We ran r2SCAN on Sn2Sc (space group Fd-3m, cubic) and found that its E_f is 0.1 eV per atom.